First-principles data

| crystal | space group | system | theory | remark | axial component of the ⁴⁷Ti hyperfine tensor, (A∥ − a_iso)/2 [MHz] |
|---|---|---|---|---|---|
| β-silicon nitride | - | Ti_Si–V_N pair, charge 0, spin 1/2, on the N site with 3 Si at a mean 1.73 Å, about Cs symmetry, nucleus: Ti with 4 N at 1.91 to 2.75 Å, part of the defect and with the most spin | r2SCAN on HSE06 geometries | transition-metal guests' couplings missed their lab check; the orbital term is left out, and may be large; in a test radical the isotropic part was over 25% off the all-electron value | -7.77 |
| monoclinic hafnia | - | Ti_Hf–H_i pair, charge 0, spin 1/2, about C1 symmetry, nucleus: Ti with 7 O at 2.08 to 2.20 Å and 1 H at 2.20 Å, part of the defect and with the most spin | r2SCAN on HSE06 geometries | transition-metal guests' couplings missed their lab check; the orbital term is left out, and may be large; in a test radical the isotropic part was over 25% off the all-electron value | 16.1 |
| 4H-SiC | P63mc | Ti on Si's site, 4H polytype, charge -1, spin 1/2, on the quasi-cubic site of Si, about C1 symmetry, nucleus: Ti with 4 C at 2.02 to 2.12 Å, part of the defect and with the most spin | HSE | transition-metal guests' couplings missed their lab check; not fully relaxed; sensitive to the k-mesh; the orbital term is left out, and may be large | 13.3 |
| rutile titanium dioxide | - | H_i defect, charge 0, spin 1/2, about C1 symmetry, nucleus: Ti with 6 O at 1.91 to 2.00 Å, 3.5 Å from the atom with the most spin | DD-PBE0 on HSE06 geometries | hardly checked against measurements for such a metal; the orbital term is left out, and may be large | -0.61 |